* NdNiAl$_4$ (010) surface (Cmcm), terminated by half a layer of Al, with Al beneath: r2SCAN meta-GGA Δz of surface Al (positive away from the slab center) -0.34 Å
* Sc$_2$CF$_2$ (P$\bar{3}$m1), Sc interstitial ($\mathrm{Sc_{i}}$): r2SCAN+rVV10 with HSE06 band edges (remark: further charges may be stable) emission bandwidth at room temperature for hole capture by a center of charge +2 0.41 eV
* Pt$_x$Mo$_{1-x}$Se$_2$ (x = 0.75) (P$\bar{3}$m1), random solid solution: r2SCAN+rVV10 ΔH$_f$ -0.43 eV per atom
* Rh2O3 (Pbcn), neutral Rh vacancy, Rh-rich: r2SCAN meta-GGA energy of formation with atoms fixed at their unrelaxed positions 3.58 eV, ΔM$_{tot}$ 3 μ_B
* La2InGa (P4/mmm), (001) surface, ending in In over La and, on the other side, ending in La over Ga: r2SCAN meta-GGA average surface energy 1.08 J/m^2, half the trace of the mean surface stress tensor (tensile positive) 1.0 N/m
* 2H-WSe$_2$, vacancy–vacancy complex (VSe–VW): HSE06 hybrid DFT (remark: the host may rearrange around v_Se–v_W(-2)) pair binding energy for $\mathrm{V_{Se}}^{0}$ + $\mathrm{V_{W}}^{2-}$ -> ($\mathrm{V_{Se}}$–$\mathrm{V_{W}}$)$^{2-}$ (positive if bound) 1.86 eV
* Fe$_x$Ti$_{1-x}$Pt$_3$ (x = 0.75) (Pm$\bar{3}$m), random solid solution: r2SCAN meta-GGA alloy formation energy relative to the end members -10.9 meV per atom, interaction parameter Ω -0.233 eV per shared site, ρ$_{calc}$ 17.99 g/cm3, excess volume over the linear Vegard interpolation between end members 0.0 %
* LiNbO$_2$ (R3m), O vacancy (VO), position 3a, x/a = 0, y/b = 0, z/c = 0.59: r2SCAN with HSE06 band edges unpaired-spin count for q = 0 0.00, unpaired-spin count for q = -1 1
* YPdZn2 (Cmcm), (010) surface, ending in Y over 2 Zn: r2SCAN meta-GGA surface energy 1.16 J/m^2
* Ba$_3$GaSb$_3$ (100) surface (Pnma), terminated by 3 Ba (out of Ba$_3$Sb$_3$), with 3 Sb (out of Ba$_3$Sb$_3$), 2 Ga, Ba$_3$Sb$_3$, Ba$_3$Sb$_3$, 2 Ga, Ba$_3$Sb$_3$, Ba$_3$Sb$_3$ and 2 Ga beneath, from the bulk band edges: r2SCAN+rVV10 CBM depth below vacuum 2.58 eV
* La$_2$Cu$_{0.25}$Pd$_{0.75}$O$_4$ (I4/mmm), random solid solution: r2SCAN meta-GGA alloy formation energy relative to the end members -11.4 meV per atom, interaction parameter Ω -0.424 eV per shared site, net spin magnetic moment per atom 0.00 μ_B/atom, ρ$_{calc}$ 6.96 g/cm3, excess volume over the linear Vegard interpolation between end members 1.2 %
* In$_2$(CN$_2$)$_3$ (R$\bar{3}$c), Zn at the In position (ZnIn), at the chemical potentials of the host's decomposition phases: r2SCAN with HSE06 band edges (remark: further charges may be stable) formation energy in the 0 charge state with the Fermi level at the valence band maximum 2.22 eV, formation energy in the -1 charge state with the Fermi level at the valence band maximum 3.12 eV
* Ba5Se4S (Immm), Fe on Ba's site, site 4i at 0 0 0.4: r2SCAN+rVV10 with HSE06 band edges (4+/+) CTL above the VBM 0.14 eV, (4+/+) CTL below the CBM 2.70 eV, (+/0) CTL above the VBM 0.90 eV, (+/0) CTL below the CBM 1.94 eV, (0/−) CTL above the VBM 2.52 eV, (0/−) CTL below the CBM 0.32 eV
* beta-Ga2O3 (C2/m), C on O's site next to Zr on Ga's site: r2SCAN meta-GGA (remark: C_O–Zr_Ga(+4) has rearranged away from the named sites; C_O–Zr_Ga(+4) may not be converged) metastable (4+/3+) CTL above the VBM 1.32 eV
* okayamalite (Ca$_2$SiB$_2$O$_7$), B antisite on the Si site (BSi), under the most favorable growth conditions for the defect: r2SCAN with HSE06 band edges (remark: further charges may be stable) formation energy in the +1 charge state with the Fermi level at the valence band maximum 1.99 eV, formation energy in the 0 charge state with the Fermi level at the valence band maximum 1.60 eV, formation energy in the -1 charge state with the Fermi level at the valence band maximum 3.34 eV
* Ca$_5$(BO$_3$)$_3$F (Cm), Ca vacancy (VCa), site 4b, x/a = 0.11, y/b = 0.38, z/c = 0.29: DD-RSH-CAM (remark: further charges may be stable) (2+/+) CTL above the VBM 1.59 eV, (2+/+) CTL below the CBM 6.76 eV, (+/2−) CTL above the VBM 2.84 eV, (+/2−) CTL below the CBM 5.52 eV
* orthorhombic Pt$_3$Si, neutral Si vacancy (VSi), Si-rich chemical potentials: r2SCAN meta-GGA energy of formation 2.45 eV
* Sr2CoWO6 (P-1), neutral Co vacancy, Co-rich: r2SCAN+U energy of formation 3.75 eV
* Cd$_2$SnGeP$_4$ (I$\bar{4}$), neutral Ge vacancy (VGe), Ge-rich chemical potentials: r2SCAN meta-GGA (remark: ends as P on Ge's site beside a vacancy of P) ΔM$_{tot}$ 0.0 μ_B
* Zn$_2$SnO$_4$ (Cmmm), Ni at the Sn position (NiSn): r2SCAN with HSE06 band edges (remark: further charges may be stable) unpaired-spin count for q = 0 2, unpaired-spin count for q = -2 2
* monoclinic HfO2 (P21/c), Ba on Hf's site next to Sr on Hf's site: HSE06 hybrid DFT (remark: shallow levels aren't counted) most negative stable charge state -4 e
* Ba2HfSe2S2 (I4/mmm), Nb on Hf's site, in the growth that favours it most: r2SCAN+rVV10 with HSE06 band edges (remark: further charges may be stable) formation energy in the +1 charge state with the Fermi level at the valence band maximum -0.69 eV, formation energy in the 0 charge state with the Fermi level at the valence band maximum 0.17 eV, formation energy in the -1 charge state with the Fermi level at the valence band maximum 2.25 eV
* diopside (CaMgSi$_2$O$_6$), Ca vacancy (VCa), under the most favorable growth conditions for the defect: r2SCAN with HSE06 band edges E$_{form}$ (E$_F$ at midgap) 0.37 eV
* skutterudite IrP$_3$ (Im$\bar{3}$), S at the P position (SP): r2SCAN with HSE06 band edges zero-phonon line (ZPL) for electron capture at q = 0 0.52 eV, d$_{FC}$ (electron capture, initial charge state 0) 0.31 eV, average vibrational quantum for electron capture by a centre of charge 0 29 meV, lower bound on the Huang–Rhys factor S for electron capture in charge state 0 10.5, classical electron capture barrier for charge state 0 0.04 eV